Computed values

Zr-doped 180° (010) domain wall (Zr on the Hf site) in the polar orthorhombic Pca2_1 phase of Hf0.5Zr0.5O2, tetragonal pattern preserved, polar layers aligned, layered cation order alternating along c, ε = +1% biaxial ⊥ polar axis, q = 0, site (0, 0, 0) in the non-polar parent cell, 53 Å² of wall per defect, O kept within its cation tetrahedron during wall motion by LDA on r²SCAN+rVV10 geometries (remark: not checked against measurements; may be far too low, as this method favours a form midway through the step) -> Ea for the wall step through the defect, easier direction 0.102 eV, barrier to the wall stepping through the defect in the less favourable direction 0.129 eV, intrinsic domain-wall motion barrier (no defect) for the same wall area 0.138 eV
substitutional B on the Zn site at the 180° domain wall lying in the (21-30) plane of wurtzite ZnO, array of kinks spaced 2.5 cells apart on an IDB*, wall moves as the kinks move, defect of charge +1, wall area 89 Å²/defect by HSE06 on r²SCAN+rVV10 geometries (remark: not checked against measurements; uncorrected for its images' field, which can attract the wall) -> Ea for the wall step through the defect, easier direction 0.397 eV, barrier to the wall stepping through the defect in the less favourable direction 0.410 eV, overall migration barrier of the domain wall past the defect in the easier direction 0.703 eV, largest overall uphill energy for the domain wall to get past the defect, harder of the two directions 0.704 eV
Ge in place of Ga at the 180° domain wall on (21-30) in wurtzite GaN, an IDB* with a kink every 2½ cells, whose step moves those kinks, charge +1, one defect per 87 Å² of wall by LDA on r²SCAN+rVV10 geometries (remark: not checked against measurements; uncorrected for its images' field, which can attract the wall) -> Ea for the wall step through the defect, easier direction 1.289 eV, barrier to the wall stepping through the defect in the less favourable direction 1.290 eV, overall migration barrier of the domain wall past the defect in the easier direction 1.290 eV, largest overall uphill energy for the domain wall to get past the defect, harder of the two directions 1.354 eV
N-doped 180° (010) domain wall (N on the O site) in the polar orthorhombic Pca2_1 phase of Hf0.5Zr0.5O2, with the tetragonal pattern kept and the polar layers in register, cations ordered in planes that alternate along c, at -2% biaxial strain across the polar axis, charge -1, defect at (0.25, 0.75, 0.25) of the non-polar parent's cell, 3-fold O site, one defect per 53 Å² of wall, wall moving with oxygen staying in its cation tetrahedron by PBEsol on r²SCAN+rVV10 geometries (remark: not checked against measurements; uncorrected for its images' field, which can attract the wall) -> Ea for the wall step through the defect, easier direction 0.004 eV, overall migration barrier of the domain wall past the defect in the easier direction 0.600 eV, largest overall uphill energy for the domain wall to get past the defect, harder of the two directions 0.617 eV
substitutional Er on the Al site at the 180° domain wall lying in the (11-20) plane of wurtzite AlN, armchair IDB, q = 0, 1 defect per 107 Å² of wall, rigid planar wall motion by LDA on r²SCAN+rVV10 geometries (remark: not checked against measurements) -> Ea for the wall step through the defect, easier direction 1.750 eV, barrier to the wall stepping through the defect in the less favourable direction 1.750 eV, overall migration barrier of the domain wall past the defect in the easier direction 2.032 eV, largest overall uphill energy for the domain wall to get past the defect, harder of the two directions 2.033 eV, intrinsic domain-wall motion barrier (no defect) for the same wall area 1.946 eV
substitutional In on the Zn site at the 180° domain wall lying in the (21-30) plane of wurtzite ZnO, array of kinks spaced 2.5 cells apart on an IDB*, wall moves as the kinks move, defect of charge +1, wall area 89 Å²/defect by PBEsol on r²SCAN+rVV10 geometries (remark: not checked against measurements; uncorrected for its images' field, which can attract the wall) -> Ea for the wall step through the defect, easier direction 0.243 eV, barrier to the wall stepping through the defect in the less favourable direction 0.245 eV, overall migration barrier of the domain wall past the defect in the easier direction 0.508 eV, largest overall uphill energy for the domain wall to get past the defect, harder of the two directions 0.517 eV
N-doped 180° (010) domain wall (N on the O site) in the polar orthorhombic Pca2_1 phase of HfO2, with the tetragonal pattern kept and the polar layers in register, at +1% biaxial strain across the polar axis, charge -1, defect at (0.25, 0.75, 0.25) of the non-polar parent's cell, 3-fold O site, one defect per 53 Å² of wall, wall moving with oxygen staying in its cation tetrahedron by PBEsol on r²SCAN+rVV10 geometries (remark: not checked against measurements; uncorrected for its images' field, which can attract the wall) -> Ea for the wall step through the defect, easier direction 0.043 eV, barrier to the wall stepping through the defect in the less favourable direction 0.049 eV, overall migration barrier of the domain wall past the defect in the easier direction 0.392 eV, largest overall uphill energy for the domain wall to get past the defect, harder of the two directions 0.393 eV